First-principles data

With r²SCAN+U shifted to the HSE06 gap, we obtain for NiFr2F4 in I4/mmm, No. 139 a direct-transition absorption onset at α = 1 × 10⁴ cm⁻¹ of 6.08 eV, a calculated offset of the absorption onset above the band gap of 0.11 eV, a direct-transition absorption onset at α = 10 × 10⁴ cm⁻¹ of 6.14 eV, a direct absorption coefficient at 589 nm of 0.00 per μm and an ideal PCE at 0.5 μm absorber thickness (direct transitions only) of 0.0 %. Calculations on C14H16N2NiO6 in P21/c, No. 14 with r²SCAN+rVV10 shifted to the HSE06 gap yield a direct-transition absorption onset at α = 1 × 10⁴ cm⁻¹ of 4.76 eV, a calculated offset of the absorption onset above the band gap of 0.60 eV, a direct-transition absorption onset at α = 10 × 10⁴ cm⁻¹ of 5.39 eV, a direct absorption coefficient at 589 nm of 0.00 per μm and an ideal PCE at 0.5 μm absorber thickness (direct transitions only) of 0.0 %. With r²SCAN shifted to the HSE06 gap, we obtain for Mo3ZrCs2O12 in C2/c, No. 15 a direct-transition absorption onset at α = 1 × 10⁴ cm⁻¹ of 5.22 eV, a calculated offset of the absorption onset above the band gap of 0.09 eV, a direct-transition absorption onset at α = 10 × 10⁴ cm⁻¹ of 5.38 eV, a direct absorption coefficient at 589 nm of 0.00 per μm and an ideal PCE at 0.5 μm absorber thickness (direct transitions only) of 0.0 %. Calculations on Mn3RbCs2Cl9 in R-3m, No. 166 with r²SCAN+U+rVV10 shifted to the HSE06 gap yield a direct-transition absorption onset at α = 1 × 10⁴ cm⁻¹ of 5.38 eV, a calculated offset of the absorption onset above the band gap of 0.00 eV, a direct-transition absorption onset at α = 10 × 10⁴ cm⁻¹ of 5.75 eV, a direct absorption coefficient at 589 nm of 0.00 per μm and an ideal PCE at 0.5 μm absorber thickness (direct transitions only) of 0.0 %. Calculations on AuCl in P42/ncm, No. 138 with r²SCAN+rVV10 shifted to the HSE06 gap yield a direct-transition absorption onset at α = 1 × 10⁴ cm⁻¹ of 3.26 eV, a calculated offset of the absorption onset above the band gap of 0.34 eV, a direct-transition absorption onset at α = 10 × 10⁴ cm⁻¹ of 3.92 eV, a direct absorption coefficient at 589 nm of 0.00 per μm and an ideal PCE at 0.5 μm absorber thickness (direct transitions only) of 3.2 %. With r²SCAN+rVV10 shifted to the HSE06 gap, we obtain for C12H12Dy2N2O16 in P-1, No. 2 (remark: 4f levels left out) a direct-transition absorption onset at α = 1 × 10⁴ cm⁻¹ of 5.22 eV, a calculated offset of the absorption onset above the band gap of 0.35 eV, a direct-transition absorption onset at α = 10 × 10⁴ cm⁻¹ of 6.23 eV, a direct absorption coefficient at 589 nm of 0.00 per μm and an ideal PCE at 0.5 μm absorber thickness (direct transitions only) of 0.0 %. With r²SCAN shifted to the HSE06 gap, we obtain for SnAg2CaF8 in P2/m, No. 10 a direct-transition absorption onset at α = 1 × 10⁴ cm⁻¹ of 3.99 eV, a calculated offset of the absorption onset above the band gap of 0.76 eV, a direct-transition absorption onset at α = 10 × 10⁴ cm⁻¹ of 7.03 eV, a direct absorption coefficient at 589 nm of 0.00 per μm and an ideal PCE at 0.5 μm absorber thickness (direct transitions only) of 0.5 %. Calculations on BaLaBiO4 in Imma with r²SCAN shifted to the HSE06 gap + SOC yield a direct-transition absorption onset at α = 1 × 10⁴ cm⁻¹ of 3.33 eV, a calculated offset of the absorption onset above the band gap of 0.64 eV, a direct-transition absorption onset at α = 10 × 10⁴ cm⁻¹ of 3.58 eV, a direct absorption coefficient at 589 nm of 0.00 per μm and an ideal PCE at 0.5 μm absorber thickness (direct transitions only) of 2.4 %. With r²SCAN shifted to the HSE06 gap, we obtain for BaSO3 in Pm a direct-transition absorption onset at α = 1 × 10⁴ cm⁻¹ of 6.13 eV, a calculated offset of the absorption onset above the band gap of 0.13 eV, a direct-transition absorption onset at α = 10 × 10⁴ cm⁻¹ of 6.23 eV, a direct absorption coefficient at 589 nm of 0.00 per μm and an ideal PCE at 0.5 μm absorber thickness (direct transitions only) of 0.0 %. Calculations on FeNbO3F in P21/m with r²SCAN+U shifted to the HSE06 gap yield a direct-transition absorption onset at α = 1 × 10⁴ cm⁻¹ of 3.28 eV, a calculated offset of the absorption onset above the band gap of 0.53 eV, a direct-transition absorption onset at α = 10 × 10⁴ cm⁻¹ of 4.29 eV, a direct absorption coefficient at 589 nm of 0.00 per μm and an ideal PCE at 0.5 μm absorber thickness (direct transitions only) of 1.8 %. Calculations on Na3BiO(OH)4·2H2O in P-1 with r²SCAN shifted to the HSE06 gap + SOC yield a direct-transition absorption onset at α = 1 × 10⁴ cm⁻¹ of 5.14 eV, a calculated offset of the absorption onset above the band gap of 0.07 eV, a direct-transition absorption onset at α = 10 × 10⁴ cm⁻¹ of 5.21 eV, a direct absorption coefficient at 589 nm of 0.00 per μm and an ideal PCE at 0.5 μm absorber thickness (direct transitions only) of 0.0 %. With r²SCAN+rVV10 shifted to the HSE06 gap, we obtain for Tb2PrRb3S6 in C2/m, No. 12 (remark: 4f levels left out) a direct-transition absorption onset at α = 1 × 10⁴ cm⁻¹ of 3.69 eV, a calculated offset of the absorption onset above the band gap of 0.54 eV, a direct-transition absorption onset at α = 10 × 10⁴ cm⁻¹ of 3.79 eV, a direct absorption coefficient at 589 nm of 0.00 per μm and an ideal PCE at 0.5 μm absorber thickness (direct transitions only) of 0.6 %. Calculations on CaCs6Cl8 in R-3, No. 148 with r²SCAN+rVV10 shifted to the HSE06 gap yield a direct-transition absorption onset at α = 1 × 10⁴ cm⁻¹ of 6.23 eV, a calculated offset of the absorption onset above the band gap of 0.08 eV, a direct-transition absorption onset at α = 10 × 10⁴ cm⁻¹ of 6.79 eV, a direct absorption coefficient at 589 nm of 0.00 per μm and an ideal PCE at 0.5 μm absorber thickness (direct transitions only) of 0.0 %. With r²SCAN shifted to the HSE06 gap, we obtain for CuCd2(PO4)2 in P-1 a direct-transition absorption onset at α = 1 × 10⁴ cm⁻¹ of 4.24 eV, a calculated offset of the absorption onset above the band gap of 0.13 eV, a direct-transition absorption onset at α = 10 × 10⁴ cm⁻¹ of 4.77 eV, a direct absorption coefficient at 589 nm of 0.00 per μm and an ideal PCE at 0.5 μm absorber thickness (direct transitions only) of 0.0 %. Calculations on C8H7BF3K in Pca21, No. 29 with r²SCAN+rVV10 shifted to the HSE06 gap yield a direct-transition absorption onset at α = 1 × 10⁴ cm⁻¹ of 4.19 eV, a calculated offset of the absorption onset above the band gap of 0.07 eV, a direct-transition absorption onset at α = 10 × 10⁴ cm⁻¹ of 4.26 eV, a direct absorption coefficient at 589 nm of 0.00 per μm and an ideal PCE at 0.5 μm absorber thickness (direct transitions only) of 0.0 %. Calculations on SnSr2O4 in Cmce, No. 64 with r²SCAN shifted to the HSE06 gap yield a direct-transition absorption onset at α = 1 × 10⁴ cm⁻¹ of 4.90 eV, a calculated offset of the absorption onset above the band gap of 0.29 eV, a direct-transition absorption onset at α = 10 × 10⁴ cm⁻¹ of 5.63 eV, a direct absorption coefficient at 589 nm of 0.00 per μm and an ideal PCE at 0.5 μm absorber thickness (direct transitions only) of 0.0 %. With r²SCAN shifted to the HSE06 gap, we obtain for MgHgS2O8 in C2/m, No. 12 a direct-transition absorption onset at α = 1 × 10⁴ cm⁻¹ of 5.33 eV, a calculated offset of the absorption onset above the band gap of 0.73 eV, a direct-transition absorption onset at α = 10 × 10⁴ cm⁻¹ of 5.94 eV, a direct absorption coefficient at 589 nm of 0.00 per μm and an ideal PCE at 0.5 μm absorber thickness (direct transitions only) of 0.0 %. With r²SCAN+rVV10 shifted to the HSE06 gap, we obtain for C2H4O in P21/c, No. 14 a direct-transition absorption onset at α = 1 × 10⁴ cm⁻¹ of 7.66 eV, a calculated offset of the absorption onset above the band gap of 0.27 eV, a direct-transition absorption onset at α = 10 × 10⁴ cm⁻¹ of 8.10 eV, a direct absorption coefficient at 589 nm of 0.00 per μm and an ideal PCE at 0.5 μm absorber thickness (direct transitions only) of 0.0 %. Calculations on C4H4N2OS in P21/c, No. 14 with r²SCAN+rVV10 shifted to the HSE06 gap yield a direct-transition absorption onset at α = 1 × 10⁴ cm⁻¹ of 3.24 eV, a calculated offset of the absorption onset above the band gap of 0.00 eV, a direct-transition absorption onset at α = 10 × 10⁴ cm⁻¹ of 3.39 eV, a direct absorption coefficient at 589 nm of 0.00 per μm and an ideal PCE at 0.5 μm absorber thickness (direct transitions only) of 2.6 %. With r²SCAN shifted to the HSE06 gap, we obtain for AmRaF5 in C2/c, No. 15 a direct-transition absorption onset at α = 1 × 10⁴ cm⁻¹ of 3.84 eV, a calculated offset of the absorption onset above the band gap of 0.04 eV, a direct-transition absorption onset at α = 10 × 10⁴ cm⁻¹ of 7.58 eV, a direct absorption coefficient at 589 nm of 0.00 per μm and an ideal PCE at 0.5 μm absorber thickness (direct transitions only) of 0.1 %. Calculations on Ti2CuBa3O8 in C2/m, No. 12 with r²SCAN shifted to the HSE06 gap yield a direct-transition absorption onset at α = 1 × 10⁴ cm⁻¹ of 4.65 eV, a calculated offset of the absorption onset above the band gap of 0.76 eV, a direct-transition absorption onset at α = 10 × 10⁴ cm⁻¹ of 6.98 eV, a direct absorption coefficient at 589 nm of 0.00 per μm and an ideal PCE at 0.5 μm absorber thickness (direct transitions only) of 0.0 %. Calculations on Mo2Tl3KO8 in P-3m1, No. 164 with r²SCAN shifted to the HSE06 gap yield a direct-transition absorption onset at α = 1 × 10⁴ cm⁻¹ of 4.59 eV, a calculated offset of the absorption onset above the band gap of 0.23 eV, a direct-transition absorption onset at α = 10 × 10⁴ cm⁻¹ of 4.99 eV, a direct absorption coefficient at 589 nm of 0.00 per μm and an ideal PCE at 0.5 μm absorber thickness (direct transitions only) of 0.0 %. With r²SCAN shifted to the HSE06 gap, we obtain for K2SbSO4F3 in P212121, No. 19 a direct-transition absorption onset at α = 1 × 10⁴ cm⁻¹ of 6.28 eV, a calculated offset of the absorption onset above the band gap of 0.03 eV, a direct-transition absorption onset at α = 10 × 10⁴ cm⁻¹ of 6.28 eV, a direct absorption coefficient at 589 nm of 0.00 per μm and an ideal PCE at 0.5 μm absorber thickness (direct transitions only) of 0.0 %. With r²SCAN shifted to the HSE06 gap, we obtain for K2H3PO8Se in Pc, No. 7 a direct-transition absorption onset at α = 1 × 10⁴ cm⁻¹ of 6.93 eV, a calculated offset of the absorption onset above the band gap of 0.53 eV, a direct-transition absorption onset at α = 10 × 10⁴ cm⁻¹ of 7.58 eV, a direct absorption coefficient at 589 nm of 0.00 per μm and an ideal PCE at 0.5 μm absorber thickness (direct transitions only) of 0.0 %. With r²SCAN+U shifted to the HSE06 gap, we obtain for double perovskite MnNiDy2O6 (remark: 4f levels left out) a direct-transition absorption onset at α = 1 × 10⁴ cm⁻¹ of 3.36 eV, a calculated offset of the absorption onset above the band gap of 0.30 eV, a direct-transition absorption onset at α = 10 × 10⁴ cm⁻¹ of 3.42 eV, a direct absorption coefficient at 589 nm of 0.00 per μm and an ideal PCE at 0.5 μm absorber thickness (direct transitions only) of 1.7 %. Calculations on P4O7S in P-1, No. 2 with r²SCAN+rVV10 shifted to the HSE06 gap yield a direct-transition absorption onset at α = 1 × 10⁴ cm⁻¹ of 5.36 eV, a calculated offset of the absorption onset above the band gap of 0.20 eV, a direct-transition absorption onset at α = 10 × 10⁴ cm⁻¹ of 5.45 eV, a direct absorption coefficient at 589 nm of 0.00 per μm and an ideal PCE at 0.5 μm absorber thickness (direct transitions only) of 0.0 %. With r²SCAN+rVV10 shifted to the HSE06 gap, we obtain for InIBr4 in C2/c, No. 15 a direct-transition absorption onset at α = 1 × 10⁴ cm⁻¹ of 3.18 eV, a calculated offset of the absorption onset above the band gap of 0.21 eV, a direct-transition absorption onset at α = 10 × 10⁴ cm⁻¹ of 3.30 eV, a direct absorption coefficient at 589 nm of 0.00 per μm and an ideal PCE at 0.5 μm absorber thickness (direct transitions only) of 2.7 %. With r²SCAN shifted to the HSE06 gap, we obtain for TlRhS2O8 in C2/m, No. 12 a direct-transition absorption onset at α = 1 × 10⁴ cm⁻¹ of 3.81 eV, a calculated offset of the absorption onset above the band gap of 0.51 eV, a direct-transition absorption onset at α = 10 × 10⁴ cm⁻¹ of 5.02 eV, a direct absorption coefficient at 589 nm of 0.00 per μm and an ideal PCE at 0.5 μm absorber thickness (direct transitions only) of 0.6 %. Calculations on C15H11NO4 in P-1, No. 2 with r²SCAN+rVV10 shifted to the HSE06 gap yield a direct-transition absorption onset at α = 1 × 10⁴ cm⁻¹ of 3.72 eV, a calculated offset of the absorption onset above the band gap of 0.04 eV, a direct-transition absorption onset at α = 10 × 10⁴ cm⁻¹ of 4.70 eV, a direct absorption coefficient at 589 nm of 0.00 per μm and an ideal PCE at 0.5 μm absorber thickness (direct transitions only) of 0.4 %. Calculations on Rb3KCd2H8 in P-3m1 with r²SCAN shifted to the HSE06 gap yield a direct-transition absorption onset at α = 1 × 10⁴ cm⁻¹ of 5.09 eV, a calculated offset of the absorption onset above the band gap of 0.32 eV, a direct-transition absorption onset at α = 10 × 10⁴ cm⁻¹ of 5.26 eV, a direct absorption coefficient at 589 nm of 0.00 per μm and an ideal PCE at 0.5 μm absorber thickness (direct transitions only) of 0.0 %. Calculations on ThIn2Cl6 in P21/c, No. 14 with r²SCAN+rVV10 shifted to the HSE06 gap yield a direct-transition absorption onset at α = 1 × 10⁴ cm⁻¹ of 4.40 eV, a calculated offset of the absorption onset above the band gap of 0.11 eV, a direct-transition absorption onset at α = 10 × 10⁴ cm⁻¹ of 4.60 eV, a direct absorption coefficient at 589 nm of 0.00 per μm and an ideal PCE at 0.5 μm absorber thickness (direct transitions only) of 0.0 %. With r²SCAN+rVV10 shifted to the HSE06 gap, we obtain for C5H12MgN2O9 in P-1, No. 2 a direct-transition absorption onset at α = 1 × 10⁴ cm⁻¹ of 3.83 eV, a calculated offset of the absorption onset above the band gap of 0.03 eV, a direct-transition absorption onset at α = 10 × 10⁴ cm⁻¹ of 3.90 eV, a direct absorption coefficient at 589 nm of 0.00 per μm and an ideal PCE at 0.5 μm absorber thickness (direct transitions only) of 0.2 %.